a single Ir adatom at a close-packed step of Ag(100) / r2SCAN+rVV10 (remark: the adatom is metastable, as it's lower once it enters or rearranges the surface) / dNN(Ag) at the step foot 2.62 Å / AIM atomic charge at the step's foot -0.40 e / absolute value of the Hirshfeld magnetic moment at the step's foot 0.67 μB
restructured form of adsorbate-free C54-TiSi2(001) after adsorbing 0.6 O per nm², surface area of 1.57 nm² per cell / r2SCAN+rVV10 (remark: a rebuilt layer, which a real surface needn't reach) / work function 4.50 eV / ΔΦ relative to the unmodified surface 0.00 eV
exit-channel complex of the gas-phase reaction Pt(acac)2 + SiH2I2 → Pt(acac)I + SiH2IOC(CH3)(CHC(CH3)(O)), singlet; acac: acetylacetonate / ωB97X-D3(BJ) / Pt-H Mayer bond order (extra bond between the reactants) 0.56 / q_Hirshfeld (first reactant fragment) 0.08 e
GaAl3P4 in P-43m, Ga-site Mn (Mn(Ga)), alloy with ordered site occupancies / hybrid DFT (HSE06) (remark: this method missed its lab check on levels) / ZPL of the conduction-band-to-defect transition (initial charge state 0) 1.84 eV / reorganisation energy λ for electron capture by a centre of charge 0 0.23 eV / mean energy of the phonons coupled to electron capture by a center of charge 0 39 meV / lower bound to the Huang-Rhys S factor for electron capture at a centre in charge state 0 6.0 / classical electron capture barrier for charge state 0 2.81 eV / free-to-bound emission peak (radiative electron capture, initial q = 0) 1.61 eV
InP in F-43m, P-site Ge at the 30° In-core Shockley partial, Burgers vector 1/6⟨112⟩, line along ⟨110⟩, glide plane (111), core structure: glide set, with its core atoms paired along the line, one defect per 16.7 Å of line / DFT (r2SCAN) / shortest bond length of Ge at the dislocation core in the +1 charge state 2.52 Å / q_Löwdin(Ge) at the dislocation core, defect charge q = +1 -0.38 e / distance of the lowest-energy site from the dislocation core centre, charge state +1 2.3 Å / percentage excess in Voronoi volume, in the pristine core, at its preferred site in charge state +1 0.0 %
amorphous Ga-Zn oxide (Ga:Zn = 1:2), Zn atom (bonded to 5 O at 1.97 to 2.30 Å), defect-free, quenched sample 5 / HSE06 on r2SCAN geometries (remark: such values missed their lab check; a learned potential made the glass) / zinc-67 quadrupolar coupling C_Q -15.6 MHz
gas-phase abstraction Ru(dmbd)(CO)3 + Br → Ru(CH3C(CH2)C(CH2)CH2)(CO)3 + HBr, dmbd: 2,3-dimethylbutadiene / ωB97M-V//ωB97X-D3(BJ) / Eckart κ(T) for the highest transition state at T = 100 °C 1 / Eckart κ(T) for the highest transition state at T = 200 °C 1 / Eckart κ(T) for the highest transition state at T = 300 °C 1 / Eckart κ(T) for the highest transition state at T = 400 °C 1
monolayer of Al2S2Se adopting the α-In2Se3 structure, layer sequence Se–Al–S–Al–S from top to bottom, polar initial geometry, 4-coordinated metal lower and 6-coordinated metal upper, then relaxed / DFT (PBEsol) (remark: not checked against measurements) / valence band maximum with respect to the top-surface vacuum level -6.197 eV / CBM energy referenced to the top-surface vacuum level -5.177 eV
α-Al2O3, O-site Cl paired with Al-site Zr (Cl(O)–Zr(Al)), charge 0, spin 1, about C1 symmetry, nucleus: Al with 5 O at 1.77 to 2.04 Å and 1 Cl at 2.11 Å, 4.0 Å from the atom with the most spin / r2SCAN on HSE06 geometries (remark: the ground state is unsure; the isotropic part lacks core polarization) / ²⁷Al Fermi contact coupling A_iso 40.1 MHz / ²⁷Al dipolar hyperfine coupling b (A∥ = a_iso + 2b) 1.85 MHz
reaction MoH2Cp2(g) + 2/3 Si3H8(g) → MoSi2(s) + 2 CpH(g) + 8/3 H2(g) / CCSD(T) with measured sublimation enthalpies and rev-vdW-DF2's formation energy of the solid / ΔHr at 298 K -2.22 eV
Ru in P63/mmc, in shear on (0001) along [2-1-10], other stresses relaxed / DFT (r2SCAN) / energy increase ΔE relative to the unsheared crystal at 1.4% shear strain 1.6 meV per atom / energy increase ΔE relative to the unsheared crystal at 3.5% shear strain 10.2 meV per atom / energy increase ΔE relative to the unsheared crystal at 7% shear strain 39.6 meV per atom
CHCC(ads) → CCC(ads) + H(ads) on Al/Cu-terminated η2-CuAl(001) in the b < c < a axis setting / r2SCAN+rVV10//rev-vdW-DF2 (remark: not checked against measurements) / reaction energy at infinite separation of the adsorbed species 1.53 eV